Simulation summary

According to r2SCAN, the (100) surface of CaScO(AsO4) in C2/c (ending in O over O and CaScOAs) has a tensile surface stress τ averaged over in-plane directions of 1.9 N/m.

At the r2SCAN level, the (110) surface of niobium telluride (Nb3Te) in Pm-3n, no. 223 (half a layer of Te termination above Nb) shows a tensile surface stress τ averaged over in-plane directions of 2.5 N/m.

At the r2SCAN level, the (0001) surface of SrCaCu2As2 in P-3m1 (ending in half a plane of Sr over CuAs) (remark: The ionisation energy lies outside the usual range, so it may be wrong) shows a tensile surface stress τ averaged over in-plane directions of 0.6 N/m.

At the r2SCAN level, the (010) surface of SrCa6Ag2 intermetallic in C2/m, no. 12 (Ca (out of SrCa6Ag2) termination above SrCa5Ag2 (out of SrCa6Ag2) and SrCa6Ag2) shows a tensile surface stress τ averaged over in-plane directions of 0.3 N/m.

At the r2SCAN+rVV10 level, the (11-20) surface of Zn5Te4Se in P3m1 (ending in Zn5Te4Se over Zn5Te4Se) shows a tensile surface stress τ averaged over in-plane directions of 0.3 N/m.

At the r2SCAN level, the (010) surface of Cu2BS3 in Cc (ending in BS2 over Cu) shows a tensile surface stress τ averaged over in-plane directions of 0.2 N/m.

At the r2SCAN level, the (103) surface of CoPt2 intermetallic in I4/mmm, no. 139 (CoPt2 termination above CoPt2) shows a tensile surface stress τ averaged over in-plane directions of 3.0 N/m.

According to r2SCAN, the (001) surface of scandium sulfide (Sc2S3) in Fddd, no. 70 (ScS2 termination above Sc2S2) has a tensile surface stress τ averaged over in-plane directions of 0.1 N/m.

According to r2SCAN, the (10-3) surface of Sr13Rh2 intermetallic in P-1, no. 2 (Sr termination above Sr11Rh2) has a tensile surface stress τ averaged over in-plane directions of 0.3 N/m.

At the r2SCAN level, the (010) surface of Y2Pt intermetallic in Pnma, no. 62 (Y2Pt termination above Y2Pt) shows a tensile surface stress τ averaged over in-plane directions of 0.2 N/m.

At the r2SCAN level, the (310) surface of Ca4InO5 in I4/m (ending in Ca4InO5 over Ca4InO5) shows a tensile surface stress τ averaged over in-plane directions of 3.0 N/m.

According to r2SCAN, the (110) surface of thorium silicide (Th3Si2) in P4/mbm, no. 127 (half a layer of Th termination above Th) has a tensile surface stress τ averaged over in-plane directions of 1.6 N/m.

At the r2SCAN+rVV10 level, the (111) surface of barium strontium calcium selenide (Ba2SrCaSe4) in P2/m, no. 10 (Ba2SrCaSe4 termination above Ba2SrCaSe4) shows a tensile surface stress τ averaged over in-plane directions of 0.8 N/m.

At the r2SCAN level, the (31-2) surface of Fe3Ge4 in C2/m (ending in Ge over Fe) shows a tensile surface stress τ averaged over in-plane directions of 0.2 N/m.

According to r2SCAN, the (101) surface of La2BiCuS5 in Pnma (ending in LaS over Bi) has a tensile surface stress τ averaged over in-plane directions of -0.8 N/m.

According to r2SCAN, the (001) surface of ScPtGa intermetallic in Pnma, no. 62 (Sc termination above Pt) has a tensile surface stress τ averaged over in-plane directions of 1.0 N/m.

At the r2SCAN level, the (100) surface of rhodium tantalum oxide (RhTaO4) in I41md, no. 109 (O termination above RhTaO2) shows a tensile surface stress τ averaged over in-plane directions of 1.0 N/m.

According to r2SCAN, Rh(110) (Rh termination above Rh) has a tensile surface stress τ averaged over in-plane directions of 2.1 N/m.

According to r2SCAN, alpha-SnWO4(010) (half a layer of Sn termination above O) has a tensile surface stress τ averaged over in-plane directions of 0.0 N/m.

According to r2SCAN+rVV10, the (103) surface of La3InTe2 in Immm (ending in La3InTe2 over La3InTe2) has a tensile surface stress τ averaged over in-plane directions of 0.8 N/m.

At the r2SCAN level, the (101) surface of lanthanum tantalum nitride (La3Ta2N6) in I4/mmm, no. 139 (TaN termination above N) shows a tensile surface stress τ averaged over in-plane directions of 2.5 N/m.

According to r2SCAN+rVV10, the (100) surface of praseodymium gold antimonide (PrAuSb2) in P4/nmm, no. 129 (PrAuSb2 termination above PrAuSb2) has a tensile surface stress τ averaged over in-plane directions of 0.4 N/m.

At the r2SCAN+rVV10 level, InTeSe3(100) in P21/m, no. 11 (Se termination above Te, Se and In) shows a tensile surface stress τ averaged over in-plane directions of -0.1 N/m.

According to r2SCAN, the (110) surface of Sr2Ir intermetallic in Fm-3m, no. 225 (half a layer of Sr2Ir termination above Sr2Ir) has a tensile surface stress τ averaged over in-plane directions of 1.1 N/m.

At the r2SCAN level, the (001) surface of titanium iridium silicide (TiIrSi) in Pnma, no. 62 (Ti termination above Si) shows a tensile surface stress τ averaged over in-plane directions of 2.8 N/m.

At the r2SCAN level, the (103) surface of uranium iron silicide (UFe2Si2) in I4/mmm, no. 139 (Fe termination above Si) shows a tensile surface stress τ averaged over in-plane directions of 0.3 N/m.

At the r2SCAN level, the (0001) surface of manganese cobalt gallium silicide (Mn2Co4GaSi) in R-3m, no. 166 (half a layer of Ga termination above Co) shows a tensile surface stress τ averaged over in-plane directions of 1.2 N/m.

At the r2SCAN level, the (100) surface of niobium nickel phosphide (Nb2NiP) in P21/m, no. 11 (NiP termination above 2 Nb) shows a tensile surface stress τ averaged over in-plane directions of 2.2 N/m.

According to r2SCAN+U, the (001) surface of HoFeO3 in Pnma (ending in 2 O over O) (remark: 4f levels left out) has a tensile surface stress τ averaged over in-plane directions of 2.3 N/m.

According to r2SCAN, the (001) surface of CaCuIn2 intermetallic in Cmcm, no. 63 (In termination above CaCu) has a tensile surface stress τ averaged over in-plane directions of 1.5 N/m.

At the r2SCAN level, the (10-10) surface of nickel platinum oxide (NiPt2O6) in P-31m, no. 162 (half a layer of NiO2 termination above PtO2) shows a tensile surface stress τ averaged over in-plane directions of -0.5 N/m.

At the r2SCAN level, the (101) surface of hafnium germanide (Hf2Ge) in I4/mcm, no. 140 (Hf termination above Ge) shows a tensile surface stress τ averaged over in-plane directions of 2.4 N/m.